Simulation summary

Al/F co-doped HfO2 (antipolar o-phase, Pbca, 12.5% Al on cation sites, 6.25% F on anion sites), σ = 0, single SQS configuration, Hf28Al4O60F4
functional: r2SCAN+rVV10
effective coordination number of Al: 4.9
average first-shell bond length of Al: 1.901 Å
effective coordination number of Hf: 6.8
average first-shell bond length of Hf: 2.127 Å
effective coordination number of O: 3.3
average first-shell bond length of O: 2.091 Å

substitutional N on the O site in the W(001)/orthorhombic Hf0.5Zr0.5O2/W(001) stack, distance to the outermost electrode plane 1.9 Å, interface 1, neighbours: 2 Hf, 1 W, sheet density 7.5×10¹³ cm⁻²
functional: HSE06
remark: one site in one model
electrons donated by the defect to the electrode (Bader): -0.22
net Bader charge of the N atom: -1.65 e

Si DB with three C nearest neighbours near the interface of SiO2/4H-SiC, polar faces, 0.8 Å into the 4H-SiC from interface 1, the Si face, (0001), of 4H-SiC against SiO2, total charge 0, reaction: Si-Cl + H2O → Si-OH + HCl
functional: RPBE
remark: one path at one site in one model; an end point may not be fully relaxed; not checked against measurements
initial-state energy relative to the isolated neutral passivated site and gas-phase H2O: 0.61 eV
E_TS − [E(neutral passivated site) + E(H2O, gas)]: 2.18 eV

the reaction CH2C* → CHC* + H* on Si-terminated NiSi2(111)
functional: r2SCAN+rVV10//rev-vdW-DF2
remark: the same calculation in rev-vdW-DF2 missed its lab check
activation energy from the adsorbed reactant: 1.44 eV

amorphous InGaZnO4 with 6.9 OH per nm², reaction O-GaCl2* + H2O → O-GaCl(OH)* + HCl (co-reactant's ligand exchange; following O-H* + GaCl3 → O-GaCl2* + HCl; the grafted Ga is bonded to one O and one OH of the surface), 1.16 nm² cell
functional: r2SCAN+rVV10
remark: one patch of a glass that a learned potential made
TS bond length of the new H-Cl bond: 1.47 Å
TS bond length of the new Ga-O bond: 1.86 Å
TS bond length of the scissile O-H bond: 1.33 Å
TS bond length of the scissile Ga-Cl bond: 3.24 Å

SiCl2 on p(2×2)-O/Ru(0001), 0.25 ML O in hcp hollows, molecularly adsorbed at 0.99 per nm²
functional: r2SCAN+rVV10
remark: not checked against measurements; a bond of the surface opens
adsorption energy, negative when adsorption is favourable: -3.70 eV

ordered Hf0.5Zr0.5O2 [Cmmm], interstitial W atom
functional: DD-RSH-CAM
remark: a lower state may be missing; spin-orbit coupling matters here, and is left out; less sure for a partly filled d or f shell; this method missed its lab check
(+5/+4) charge transition level above the VBM: 3.18 eV
(+5/+4) charge transition level below the CBM: 3.27 eV
(+4/+3) charge transition level above the VBM: 3.53 eV
(+4/+3) charge transition level below the CBM: 2.92 eV
(+3/+2) charge transition level above the VBM: 4.03 eV
(+3/+2) charge transition level below the CBM: 2.42 eV

ZrGa2 [Cmmm], r2SCAN structure, axes a < c < b
functional: r2SCAN+SOC
specific Sharvin conductance, (111) plane: 0.419 ×10¹⁵ S/m²

thermal ALD of RuAl on Al-terminated RuAl(100) from Ru(tmm)(CO)3, then Al(CH3)3, doses: 10 Pa for 2 s then 100 Pa for 10 s, with 5 s purges, tmm: trimethylenemethane
functional: a mean-field microkinetic model on rev-vdW-DF2 (worse than guessing on published processes)
remark: this model missed its lab check; growth from the precursor alone may be false; the model has no sink for the precursor's carbon, so any that stays limits growth; no growth of RuAl, with solid C favoured; that may be false, as this functional puts deposition too far uphill; not yet steady
net Al deposition per ALD cycle at 300 °C: 0.046 atoms/nm²
net Ru deposition per ALD cycle at 300 °C: 0.00 atoms/nm²

(-111)-oriented monoclinic HfO2 after surface hydroxylation (2.3 × 10¹⁴ terminal and 2.3 × 10¹⁴ bridging OH groups/cm²), C atom (in C13H17HfO; bonded to 3 H and C; one of 2 alike) of the adsorbed product of the step O-H* + Hf(MeCp)2Me(OMe) → O-Hf(MeCp)2(OMe)* + CH4, adsorbed at a surface density of 0.76 × 10¹⁴ per cm²
functional: PBEsol ΔSCF on r2SCAN+rVV10 geometries
remark: not checked against measurements; the product may have lower forms
core-level C 1s binding-energy shift (relative to C bonded to 3 H and C in gaseous Hf(MeCp)2Me(OMe)): -0.26 eV

a-In–Ga–Zn–O with cation ratio In:Ga:Zn = 4:2:3, Zn atom (bonded to 4 O at 1.90 to 2.23 Å), pristine structure from quench run 6
functional: r2SCAN
remark: such values missed their lab check; a learned potential made the glass
⁶⁷Zn NMR quadrupolar coupling parameter C_Q: 30.8 MHz
quadrupolar asymmetry parameter η_Q: 0.81

the aqueous equilibrium [RuF2(H2O)4]⁺ ⇌ [RuF2(OH)(H2O)3] + H⁺
functional: PBE0-D3(BJ)/SMD//B3LYP-D4 with 12 explicit outer waters
remark: the same calculation in ωB97M-V/SMD missed its lab check; the method's mean absolute error on like measurements is 2.2 log units
acid dissociation exponent at 25 °C: 3.4

gas-phase dissociation SnH(OMe)2⁺ → Sn(OMe)2⁺ (rearranged) + H
functional: ωB97M-V//ωB97X-D3(BJ)
remark: not checked against measurements
dissociation energy at 0 K: 1.91 eV

GaAs [F-43m], Sb on As's site at the intrinsic stacking fault on (111), q = 0
functional: r2SCAN (VASP)
remark: not checked against measurements; no larger than its uncertainty
change in the fault energy per 1% of sites (of the As sites, estimated for a dilute random solution): -0.1 mJ/m²

zinc-blende-type AlN alloyed with Mg and Mo at cation fractions of 25% and 8.33%, respectively, σ = 0, single SQS configuration, Al32Mg12Mo4N48
functional: PBEsol
remark: not checked against measurements
E − E_wz: 6.0 meV per formula unit

short-circuited Zr(0001)/wurtzite AlN(0001)/Zr(0001) capacitor, 8 cation planes thick, hcp Zr strained to fit the film, single domain, at the interface that the polarization points toward
functional: r2SCAN+rVV10
remark: not checked against measurements; an electrode reconstructed; an interface reacted
distance between the film's outermost cation plane and the first electrode plane: 2.46 Å
buckling of the first electrode layer: 0.00 Å
total Bader charge in the interface-side half of the electrode slab: 3.33 e/nm²
avg. Bader charge, outermost film N: -2.42 e
largest outward offset of the film's N from its terminal cation layer: -0.62 Å

the gas-phase reaction B(OEt)3 + H2S → B(OEt)2(SH) + EtOH
functional: ωB97M(2)//PBE0-D3(BJ)
remark: not checked against measurements; the barrier from the reactants' complex may be much higher
ΔH‡ (298 K), one step, relative to separated reactants: 118.7 kJ mol⁻¹

a-In–Ga–Zn–O with cation ratio In:Ga:Zn = 1:1:2, Zn atom (bonded to 4 O; 3.53 Å from the defect) at an O vacancy holding one H (charge -1; as H on metal; the missing O was bonded to 2 In and 2 Zn; nearest metals Zn at 1.6 Å, In at 1.9 Å, Zn at 2.3 Å, In at 2.8 Å and Zn at 3.5 Å)
functional: r2SCAN
remark: not checked against measurements; a learned potential made the glass; metals trap two of the electrons, and in HSE06 such forms are almost never as stable as charge +1; without the cell's charged background, about 0.2 eV higher per unit of positive charge; with the core hole its sign may differ
Zn 1s binding energy shift in the initial-state approximation, relative to the Zn mean in the pristine film: -0.14 eV
Zn 1s BE shift (initial state only, same atom, defective minus pristine): -0.07 eV

an adlayer of CH3C on W(110), 1.14 nm² cell
functional: r2SCAN+rVV10//rev-vdW-DF2
average formation energy per adsorbate with respect to CH4 and H2 gases, 0.9 adsorbates/nm²: 0.41 eV
average formation energy per adsorbate with respect to CH4 and H2 gases, 3.5 adsorbates/nm²: 0.38 eV
average formation energy per adsorbate with respect to CH4 and H2 gases, 5.3 adsorbates/nm²: 0.65 eV
average formation energy per adsorbate with respect to CH4 and H2 gases, 7.0 adsorbates/nm²: 0.74 eV
average formation energy per adsorbate with respect to CH4 and H2 gases, 8.8 adsorbates/nm²: 0.98 eV
average formation energy per adsorbate with respect to CH4 and H2 gases, 9.7 adsorbates/nm²: 1.14 eV

OH-terminated amorphous SiO2 (4.1 OH nm⁻²), HfCl4 adsorbed on a full inhibitor layer of CF3COOH (bound by CF3COOH + OH* → C2O2F3* + H2O; 3.4 per nm²), less one molecule per cell,, supercell area of 1.45 nm²
functional: transition-state theory on r2SCAN+rVV10
remark: not checked against measurements; one patch of a glass that a learned potential made; the slab has a lower form; with estimated vibrations
activation energy for molecular desorption from the Arrhenius equation at 250 °C: 0.96 eV
log₁₀ of the Arrhenius prefactor for desorption of the intact molecule, in s⁻¹, at 250 °C: 17.8
log10 of the molecular desorption rate constant in s⁻¹ at 150 °C: 6.4
log10 of the molecular desorption rate constant in s⁻¹ at 250 °C: 8.6
log10 of the molecular desorption rate constant in s⁻¹ at 350 °C: 10.0

gas-phase dissociative ionization e⁻ + GeH(OMe) → GeH + OCH3⁺ (rearranged) + 2 e⁻
functional: r2SCAN-D4//ωB97X-D3(BJ)
remark: not checked against measurements
thermochemical onset at 0 K: 11.06 eV

reaction of SiHCl3 with CH3OH to form SiHCl2OCH3 and HCl in the gas phase
functional: r2SCAN-D4//ωB97X-D3(BJ)
remark: the same calculation in ωB97M-V missed its lab check on activation energies
H(TS) − H(separated reactants) at 298 K on the singlet (S = 0) surface: 39.9 kJ mol⁻¹

YWC2 [Pnma], r2SCAN structure, axes b < a < c
functional: PBEsol
⟨v_F⟩: 4.30 ×10⁵ m/s

4H-SiC, C interstitial, 4H polytype, charge -1, spin 1/2, about Cs symmetry, nucleus: Si with 4 C at 1.78 to 1.90 Å, 1.78 Å from the atom with the most spin, the lower in isotropic coupling's size of 2 such
functional: DD-PBE0 on HSE06 geometries
remark: the isotropic part lacks core polarization
²⁹Si isotropic hf coupling (A_xx + A_yy + A_zz)/3: 28.4 MHz
axial component b of the ²⁹Si hyperfine tensor (A∥ = a + 2b): 0.40 MHz

amorphous In-Zn oxide (In:Zn = 1:5), O atom (bonded to 1 In and 3 Zn; 3.94 Å from the defect) at an O vacancy (charge 0; the missing O was bonded to 3 In; nearest metals In at 1.8 Å, In at 1.9 Å, In at 2.3 Å, Zn at 3.1 Å and Zn at 3.2 Å)
functional: r2SCAN
remark: not checked against measurements; a learned potential made the glass; with the core hole its sign may differ
O 1s binding energy shift in the initial-state approximation, relative to the O mean in the pristine film: -0.08 eV
O 1s BE shift (initial state only, same atom, defective minus pristine): -0.02 eV

Hf2SnC MAX phase, relaxed using the r2SCAN functional
functional: PBEsol
⟨v_F⟩: 7.36 ×10⁵ m/s

gaseous TaCl4(acac)⁺, doublet, cation of: (acetylacetonato)tetrachlorotantalum
functional: ωB97X-D3(BJ)
shortest center-to-ligand Ta-Cl distance: 2.232 Å
longest center-to-ligand Ta–Cl distance: 2.299 Å
center-to-ligand Ta-O separation: 2.203 Å
smallest Cl–Ta–Cl bond angle: 98 deg
largest angle subtended at Ta by two Cl atoms: 156 deg
smallest Cl–Ta–O valence angle: 80 deg

elementary step CH2NH* + * → CH2N* + H* on θ-CuAl2(001) with Al termination
functional: harmonic transition-state theory on optB88-vdW//rev-vdW-DF2
remark: the same calculation in rev-vdW-DF2 missed its lab check on barriers
log10(k_f/s⁻¹) at 200 °C: 0.9
log10(k_f/s⁻¹) at 300 °C: 3.1
log10(k_f/s⁻¹) at 400 °C: 4.7
lg(k_rev/s⁻¹) at 300 °C, site-normalised, unit coverages: 5.3
log10 of the reactive uptake coefficient per gas-surface collision at T = 300 °C: 0.0

gaseous Zr(MeCp)2⁺, doublet, cation of: bis(methylcyclopentadienyl)zirconium
functional: ωB97X-D3(BJ)
Hirshfeld charge on Zr: 0.64 e
Hirshfeld charge on each methylcyclopentadienyl ligand: 0.18 e
Hirshfeld spin population on the Zr atom: 0.79
Hirshfeld spin population on each methylcyclopentadienyl ligand: 0.11

a (001) superlattice of perovskite SrTiO3 and SrSnO3, 1 and 1 cation planes in turn, stress-free, space group P1, pseudocubic axes a ≤ b, single domain at 0 K and fixed strain
functional: PBEsol
remark: the same calculation in r2SCAN+rVV10 missed its lab check; functionals disagree on how polar it is; the cell is polar, so this may be a frozen ferroelectric's response; its symmetry isn't settled; omits the quantum motion that keeps real SrTiO3 non-polar
dielectric constant κ normal to the layers, averaged over the field range ±1 MV/cm: 31.4
polarization induced by 1 MV/cm (normal to the layers, in the stiffer sense): 2.69 μC/cm²
energy density stored at 1 MV/cm (normal to the layers, in the stiffer sense): 1.35 J/cm³
polarization induced by 1 MV/cm (normal to the layers, in the softer sense): 2.70 μC/cm²
energy density stored at 1 MV/cm (normal to the layers, in the softer sense): 1.35 J/cm³

La:HfO2 (polar Pca2_1, 12.5% cation substitution, dopants clustered on adjacent sites, compensating vacancies on 3.12% of O sites), no external stress, supercell composition Hf28La4O62
functional: r2SCAN+rVV10
remark: not checked against measurements; the polar phase is strongly distorted
calculated energy band gap (counting any defect levels): 4.6 eV

clean AlN(000-1)-2×2 with Al adatoms, reaction SiH4(g) → SiH3* + H* (dissociative adsorption; SiH3 goes to the Al adatom and H to the N rest atom) at an adatom and the nearest rest atom (bare Al and bare N), 1.00 nm² cell
functional: r2SCAN+rVV10
remark: this method missed its lab check on barriers; a lower path may exist
transition-state energy relative to the adsorbed state: 0.19 eV
energy of the transition state above the separated reactants: -0.47 eV
energy barrier of the reverse step: 2.15 eV